| Compound | Symmetry | System | Functional | Remark | Result |
|---|---|---|---|---|---|
| trigonal Te | - | (0001) slab, 8.0 Å film | PBEsol | - | distance between the film's outermost nuclei 5.616 Å |
| monoclinic H4HfZr | #12 | (010) slab, 5.3 Å film | PBE | - | distance between the film's outermost nuclei 3.561 Å; shortest distance between two atoms 1.904 Å |
| cotunnite-type BaCl2 | - | (001) slab, 9.4 Å film | r²SCAN | doubtful | distance between the film's outermost nuclei 7.991 Å |
| CaGaGeH | P3m1 | (11-20) surface, 8.3 Å film | r²SCAN | - | distance between the film's outermost nuclei 8.407 Å; shortest distance between two atoms 1.630 Å |